Simulation summary

Q: What does r2SCAN give for Ta3Nb2VN6 [P-6, #174]?
A: The density of states N(E) averaged over approximately E_F ± 0.4 eV is 0.152 states/eV per atom.